Calculated properties

Crystal  Space group  System  Theory  Result
Zr2Cd3  I4/mmm  spin-orbit: if heavy  isotropic Eliashberg theory in r2SCAN  Tc from the isotropic Eliashberg equations using r2SCAN with any SOC correction applied 2.3 K
cesium tungstate (Cs₂WO₄)  Pnma  -  DFT-r2SCAN  r2SCAN electronic dielectric constant 2.73
Ba₃Ag₃Zn  C2/m  (100) facet  DFT-r2SCAN  surface energy per unit area 0.46 J m⁻²
SrV₄O₉  P4/n  temperature: 600  Boltzmann equation in the hybrid HSE06  mean ratio of phonon linewidth to phonon frequency at 600 K from the Boltzmann equation with HSE06 force constants 3.16 %; coherence fraction κC/κL at 600 K (HSE06, BTE) 16.73 %